## Mg<sub>3</sub>Au<sub>2</sub>Ag<sub>3</sub> (P-62m)
HSE06 results
DOS within ~0.2 eV of E<sub>F</sub>: 0.224 states/eV per atom